amorphous mixed oxide of indium, gallium and zinc in the atomic proportions 1:4:1, Ga atom (bonded to 5 O at 1.85 to 2.16 Å), melt-quench model no. 3, without defects by HSE06 on r²SCAN geometries (remark: such values missed their lab check; a learned potential made the glass) → nuclear quadrupole coupling constant C_Q of ⁷¹Ga -13.7 MHz
first intermediate in the aqueous cleavage of the Si-Si bond of Si(SiH3)3-SiH3 (a cluster model of silicon) by OH⁻ with N(CH3)4⁺, 3 further explicit waters, etchant at 1 mol/L, its parts already together, associative path; at this point: adduct by ωB97M-V/SMD//B3LYP-D4 → Wiberg bond index of the Si–Si bond to the leaving group 0.97, IAO-derived charge of the silicon center 0.30 e, charge of the departing Si atom in the intrinsic atomic orbital basis 0.36 e, Wiberg bond order of the new Si–O bond 0.44
(101) surface of α-cristobalite SiO₂ with a single-silanol density of 4.9 nm⁻², O atom (in C6H18N3O3Zr; bonded to O and C; accepting an H bond from O) of the adsorbed product of the step O-Zr(NMe2)3* + O3 → O-Zr(NMe2)2(NMeCH2-OOOH)* (earlier: Zr(NMe2)4 binds at O-H and loses NMe2 as HNMe2), adsorption density 0.61 nm⁻² by HSE06 ΔSCF on r²SCAN+rVV10 geometries (remark: not checked against measurements; the product may have lower forms; less sure, as electrons probably drifted into a level that the hole pulls down) → O 1s core-level shift (CLS) from O bonded to O in the free O₃ molecule -2.73 eV
wurtzite AlN with Be on 25% of the cation sites and Ti on 25% of the cation sites, stress-free, one quasi-random Al24Be12Ti12N48 cell, lowest unconstrained path found for polarization reversal in 48 formula units by HSE06 on r²SCAN+rVV10 geometries → theoretical Eg (at the transition state) 2.79 eV
MoO2(acac)2 adsorbed on Mo(321) precovered with 1.2 acac per nm², 1.67 nm² cell, acac: acetylacetonate by rev-vdW-DF2 → q_ads (Bader) -3.42 e, ΔWF on adsorption -0.84 eV, highest-frequency harmonic mode of the adsorbate 3099 cm^-1
HfO₄Zr [Pc, no. 7], Sr at the Hf position (Sr(Hf)), polar orthorhombic phase, Hf and Zr in alternate (001) planes, charge -1, spin 1/2, about C1 symmetry, nucleus: Sr with 8 O at 2.32 to 3.06 Å, part of the defect, 2.34 Å from the atom with the most spin by DD-PBE0 on HSE06 geometries (remark: this charge is never the stable one; the isotropic part lacks core polarization) → isotropic ⁸⁷Sr hyperfine coupling constant -18.5 MHz, dipolar hyperfine coupling constant T of ⁸⁷Sr (A∥ = a_iso + 2T) -6.82 MHz
amorphous mixed oxide of indium, gallium and zinc in the atomic proportions 3:2:1, O atom (bonded to 3 In and 1 Zn; 3.49 Å from the defect) at an O vacancy holding two H (charge 0; as two H on metals; the missing O was bonded to 3 In and 1 Ga; nearest metals In at 2.1 Å, Ga at 2.2 Å, In at 2.4 Å, In at 2.4 Å and Ga at 3.7 Å) by HSE06 on r²SCAN geometries (remark: such values missed their lab check; a learned potential made the glass) → ¹⁷O quadrupolar coupling constant C_Q 3.85 MHz
wurtzite AlN, Li–Sc defect pair (Li(Al)–Sc(Al)), charge +1, spin 3/2, about Cs symmetry, nucleus: Al with 4 N at 1.85 to 1.91 Å, 1.91 Å from the atom with the most spin, mean of 2 alike by PBEsol on HSE06 geometries → e²qQ/h of ²⁷Al 3.82 MHz, N↑ − N↓ in the atom's Voronoi cell 0.001 electrons
o-HfO₂ [Pca2₁, no. 29], Mg–vacancy defect pair (Mg(Hf)–V(O)), charge -1, spin 1/2, on the O site with 3 Hf at a mean 2.10 Å, about C1 symmetry, nucleus: Hf with 7 O at 2.04 to 2.27 Å, 3.52 Å from the atom with the most spin by HSE (remark: hardly checked against measurements for such a metal; the electron may be partly the host's own; the orbital term is left out, and may be large; the isotropic part lacks core polarization) → ¹⁷⁷Hf A-tensor eigenvalue of smallest magnitude 21.2 MHz, intermediate-magnitude principal value of the ¹⁷⁷Hf hyperfine tensor 21.9 MHz, largest-magnitude principal value of the ¹⁷⁷Hf hyperfine tensor 23.3 MHz
AsGa [F4̄3m, no. 216], Sn substituting for Ga at the As core of a 30° Shockley partial, Burgers vector 1/6⟨112⟩, line along ⟨110⟩, glide plane (111), core structure: glide set, with its core atoms paired along the line, one defect per 16.0 Å of line by r²SCAN → distance between tin and its closest atom in the bulk, charge +1 2.60 angstrom, q_Löwdin(Sn), bulk, defect charge +1 0.50 e
aqueous cleavage of the Si-O bond of Si(OH)3-OC2H5 (a cluster model of deposited SiO2) by water, 3 additional explicit water molecules, pure water, associative mechanism by r²SCAN-D4/SMD//B3LYP-D4 (remark: this method missed its lab check) → ΔG‡ at 25 °C (maximum rise in G from the reactants or any prior minimum) 80.3 kJ mol⁻¹, log10 of the reaction rate per bond in 1/s from the Eyring equation for pure water at 25 °C -1.3
amorphous gallium zinc oxide with an atomic Ga:Zn ratio of 5:1, O atom (bonded to 2 Ga and 1 Zn; 2.87 Å from the defect) at interstitial H (charge -1; as a hydroxyl; nearest metals Ga at 2.3 Å, Ga at 2.4 Å, Ga at 2.4 Å, Zn at 2.7 Å and Ga at 3.1 Å) by r²SCAN (remark: such values missed their lab check; a learned potential made the glass; metals trap two of the electrons; includes a lasting rearrangement of the glass) → ¹⁷O quadrupolar coupling constant C_Q 5.48 MHz, quadrupolar asymmetry parameter ηQ 0.42